First-principles data

formula; symmetry; system; functional; remark; result
silicon carbide; F-43m; B substituting for Si at an extrinsic stacking fault (ESF) on (111), defect charge of -1; DFT (r2SCAN); not checked against measurements; "dopant segregation energy at the site closest to the fault plane, taken from the side of the polar fault with the lower dopant energy, negative values meaning segregation is favored 0.116 eV; dopant segregation energy at the most favorable site near the fault, taken from the side of the polar fault with the lower dopant energy, negative values meaning segregation is favored 0.018 eV"
copper; Fm-3m; Mo substituting for Cu at an extrinsic stacking fault (ESF) on (111); DFT (r2SCAN); not checked against measurements; "segregation energy at the site closest to the fault plane (negative = bound) 0.007 eV; E_seg at the most stable site near the fault, negative for binding -0.005 eV"
Ta_Si in δ-Ni2Si(100) (Ni termination, depth 3.1 Å); -; axes chosen so that b < a < c; rev-vdW-DF2; "this method missed its lab check on pure metals; reference state: metastable, as a structure with a displaced host atom lies lower"; segregation energy ΔE_seg referenced to a like site 3.5 Å beneath the surface (negative values favour this site) -0.01 eV
aluminium phosphide; F-43m; substitutional Mn on the Al site at the (111) intrinsic stacking fault, defect charge of -1; PBEsol on r²SCAN geometries; not checked against measurements; "dopant segregation energy at the site closest to the fault plane, taken from the side of the polar fault with the lower dopant energy, negative values meaning segregation is favored 0.036 eV; dopant segregation energy at the most favorable site near the fault, taken from the side of the polar fault with the lower dopant energy, negative values meaning segregation is favored -0.006 eV"
Ru; P63/mmc; Be on Ru's site at the coherent twin boundary on (10-12); PBEsol on r²SCAN geometries; "not checked against measurements; the reference site may not be converged"; E_seg at the tighter in-plane site of the fault, negative for binding -1.052 eV
niobium metal; Im-3m; palladium on the niobium sublattice at the γ_us configuration for (110) slip by 1/2[1-11]; RPBE on r²SCAN geometries; not checked against measurements; "segregation energy at the site closest to the fault plane (negative = bound) 0.164 eV; E_seg at the most stable site near the fault, negative for binding 0.056 eV"
zinc(II) oxide; P6_3mc; antimony on the oxygen site at the (10-10) inversion domain boundary (IDB*), defect charge of -1; DFT (r2SCAN); not checked against measurements; "segregation energy at the site closest to the fault plane (negative = bound) 0.106 eV; E_seg at the most stable site near the fault, negative for binding -0.090 eV"
Ir; Fm-3m; Pt on Ir's site at the top of the slip by 1/6[11-2] on (111); RPBE on r²SCAN geometries; not checked against measurements; segregation energy at the site closest to the fault plane (negative = bound) -0.156 eV
molybdenum; Im-3m; tellurium on the molybdenum sublattice at the γ_us configuration for (110) slip by 1/2[1-11]; DFT (r2SCAN); "not checked against measurements; the reference site may not be converged"; "segregation energy at the site closest to the fault plane (negative = bound) -1.034 eV; Δγ per 1% of sites (dilute random solution estimate) -44.7 mJ/m²"
indium(III) phosphide; F-43m; substitutional Sn on the In site at the (111) intrinsic stacking fault, defect charge of +1; r²SCAN (VASP); "not checked against measurements; uncertain by about 0.005 eV from the potential step across the fault"; "dopant segregation energy at the site closest to the fault plane, taken from the side of the polar fault with the lower dopant energy, negative values meaning segregation is favored 0.018 eV; dopant segregation energy at the most favorable site near the fault, taken from the side of the polar fault with the lower dopant energy, negative values meaning segregation is favored 0.000 eV"
RuAl; Pm-3m; Mn on Al's site at the antiphase boundary on (110), with a shift of 1/2[1-11], after sliding sideways from the ideal structure; DFT (r2SCAN); not checked against measurements; segregation energy at the site closest to the fault plane (negative = bound) 0.001 eV
silicon; Fd-3m; interstitial He atom at a coherent twin interface on the (111) plane, defect charge of 0; PBEsol on rescaled r²SCAN geometries (VASP); not checked against measurements; segregation energy at the lowest-energy site in the fault (negative = bound) -0.300 eV